Computed values

a-InGaZnO4 (cooled at 3 K/ps) with interstitial H, charge state -1, hydroxyl group, bonds O–Ga 1.94 Å, O–Zn 2.08 Å, O–In 2.46 Å, nearest H···O contact 2.0 Å by DFT (r2SCAN) (remark: a learned potential made the glass; this method's wavenumbers just missed their lab check) => calculated harmonic O-H stretch frequency 3477 cm-1, O–H bond length 0.979 Å, H Bader charge 0.58 e